DFT results

[HSE06 hybrid DFT] Ti5Se4 (I4/m), Sc substituting for Ti (7-fold site), 1 in 15 (remark: doubtful: it includes the strain energy of another functional's geometry): substitutional energy = -0.3 eV
[PBEsol+D3(BJ)] skippenite (Bi2Se2Te) (R-3m, #166), substitutional silicon impurity at the selenium site (Si_Se), substitution level 1/14 (remark: doubtful: it includes the strain energy of another functional's geometry): substitutional energy = 2.0 eV
[SCAN+rVV10] potassium dichloroiodate (KICl2) (P63/mmc, #194), substitutional barium impurity at the potassium site (Ba_K), substitution level 1/8 (remark: doubtful: it includes the strain energy of another functional's geometry): substitutional energy = -1.3 eV
[r2SCAN meta-GGA] SnGe5Si2 (P3m1, #156), substitutional arsenic impurity at the silicon site (As_Si) (site 4 of 4), substitution level 1/12: substitutional energy = 0.5 eV
[HSE06 hybrid DFT] SrPt2B (P3212, #153), substitutional gallium impurity at the boron site (Ga_B), substitution level 1/9: substitutional energy = -0.4 eV
[r²SCAN+rVV10] Sc2Mn2CSi2 (I4/mmm, #139), substitutional titanium impurity at the scandium site (Ti_Sc), substitution level 1/10 (remark: doubtful: it includes the strain energy of another functional's geometry): substitutional energy = 0.3 eV
[PET-OMAD-S (machine-learned potential)] IrAgBi2O8 (P2/m, #10), substitutional selenium impurity at the bismuth site (Se_Bi), substitution level 1/4: substitutional energy = 1.6 eV
[HSE06 hybrid DFT] LiMnPO5 (P-1, #2), substitutional germanium impurity at the phosphorus site (Ge_P), substitution level 1/4: substitutional energy = 4.5 eV
[DFT (PBEsol)] BaLa2O4 (Fd-3m), Nd substituting for La, 1 in 8: substitutional energy = 0.2 eV
[PET-OMat-S (machine-learned potential)] Rb2Co2NiS4 (Fmmm, #69), substitutional iron impurity at the nickel site (Fe_Ni), substitution level 1/4: substitutional energy = 0.1 eV
[PET-OMat-S (machine-learned potential)] Ti3Sn (I4/mmm), Nb substituting for Ti (site 1 of 2), 1 in 27: substitutional energy = 0.4 eV
[DFT (PBEsol)] Mg3Cd2Zn3S8 (Pm, #6), substitutional gallium impurity at the magnesium site (Ga_Mg) (site 3 of 3), substitution level 1/6: substitutional energy = 2.6 eV